DFT results

- CaB2O4 (space group Pbcn): r²SCAN+rVV10 magnetization M 0.00 Bohr magnetons per atom
- calcium ferrite-type MgAl2O4 (space group Pnma): r²SCAN0 magnetization M 0.00 Bohr magnetons per atom